{"formula": "NbC-gated AlN/GaN heterojunction at −2.4% strain with ten AlN monolayers and In in atomic layer 3 of the channel", "xc": "PBE", "remark": "planes in order from the GaN", "sheet carrier concentration [10¹²/cm²]": 18.1, "avg. barrier height [eV]": 2.13, "min. buckling of a nitride atomic layer [Å]": 0.61, "2DEG depth [Å]": 5.99, "subband spacing [eV]": 1.16}